DFT results

formula	symmetry	case	method	remark	result
AsNa$_{2}$O$_{4}$Tl	#121	-	r²SCAN	-	hole mass (harmonic mean over directions) 1.254 m_e
BeCd$_{3}$S$_{4}$	#121	under uniaxial strain of +1% in the [110] direction	PBEsol	-	hole mass (harmonic mean over directions) 0.381 m_e; energy relative to the unstrained cell 0.406 meV/atom; uniaxial stress, positive in tension 0.689 GPa
Hg$_{6}$S$_{3}$Se$_{2}$Te	-	2D sheet, in-plane strain: +1.6%, biaxial	PBEsol	-	hole mass (harmonic mean over directions) 0.248 m_e; energy relative to the unstrained cell 1.777 meV/atom; mean in-plane stress, positive in tension 0.646 N/m
Hg$_{4}$N$_{12}$OP$_{6}$	#217	-	SCAN	-	hole mass (harmonic mean over directions) 2.400 m_e
Li2CaPbCl6	R3	+1.5% uniaxial strain along [0001]	r2SCAN-L	doubtful	hole mass (harmonic mean over directions) 2.833 m_e
CsPbCO$_{3}$H	#187	at p = 4.5 GPa	LDA	-	hole mass (harmonic mean over directions) 0.064 m_e
octahydridosilsesquioxane (H$_{2}$O$_{3}$Si$_{2}$)	#148	-	rev-vdW-DF2	doubtful	hole mass (harmonic mean over directions) 6.628 m_e
AsClTe	#12	-	MGGAC	-	hole mass (harmonic mean over directions) 0.580 m_e
CdSc2SiO6	R3	on the lattice of CdIn2SiO6	PBEsol	doubtful	hole mass (harmonic mean over directions) 3.590 m_e
HfO$_{4}$Pt	#12	-	r2SCAN+D3(BJ)	-	hole mass (harmonic mean over directions) 1.615 m_e; energy relative to the I41md structure 178.3 meV/atom
C$_{4}$H$_{5}$NO$_{3}$	#19	-	r2SCAN+D3(BJ)	doubtful	hole mass (harmonic mean over directions) 6.928 m_e
C$_{7}$H$_{4}$Br$_{2}$O	#11	ε$_{biax}$ = -1.5% in the (010) plane	LDA	-	hole mass (harmonic mean over directions) 1.404 m_e
F$_{6}$Fr$_{2}$Ni	#225	-	PBEsol	-	hole mass (harmonic mean over directions) 3.020 m_e; shear modulus (Hill average) 6.79 GPa; Young's modulus (Hill average) 18.22 GPa; elastic constant C11 28.16 GPa; elastic constant C12 14.53 GPa
AgGaOS	#1	P1 ordering, 60% unlike pairs	PBEsol	-	hole mass (harmonic mean over directions) 1.529 m_e
AsCl$_{4}$Rb	#5	-	PBEsol	doubtful	hole mass (harmonic mean over directions) 5.283 m_e
tetragonal scheelite BiO$_{4}$V	#88	ε$_{biax}$ = -0.8% in the (001) plane	r2SCAN+SOC	-	hole mass (harmonic mean over directions) 1.195 m_e; energy relative to the unstrained cell 1.162 meV/atom; mean in-plane stress, positive in tension -1.847 GPa
Al$_{2}$O$_{6}$Te	#162	ε$_{biax}$ = -3% in the (11-20) plane	r²SCAN	-	hole mass (harmonic mean over directions) 0.999 m_e; energy relative to the unstrained cell 29.84 meV/atom; mean in-plane stress, positive in tension -17.69 GPa
scheelite-type LuO$_{4}$V	#88	-	PBEsol	-	hole mass (harmonic mean over directions) 1.999 m_e
Ac2HfN2Se2	I4/mmm	-	PBEsol	-	hole mass (harmonic mean over directions) 0.322 m_e; shear modulus (Hill average) 61.82 GPa; Young's modulus (Hill average) 154.6 GPa; elastic constant C11 237.5 GPa; elastic constant C12 103.8 GPa
OSr$_{2}$Te	#129	-	r²SCAN	-	hole mass (harmonic mean over directions) 0.711 m_e; median energy of the optical transitions 5.967 eV
Ge$_{2}$O$_{6}$Pb$_{3}$Zn	#99	-	r2SCAN+rVV10	-	hole mass (harmonic mean over directions) 0.877 m_e
CdCs$_{4}$Ge$_{2}$Zn	#12	-	r²SCAN	-	hole mass (harmonic mean over directions) 0.642 m_e
C$_{10}$H$_{10}$Ru	#62	[100], [001] shear strain component = +4.5%	optB88-vdW	-	hole mass (harmonic mean over directions) 5.726 m_e
TaI3Br	C2/m	-	TASK	doubtful	hole mass (harmonic mean over directions) 0.819 m_e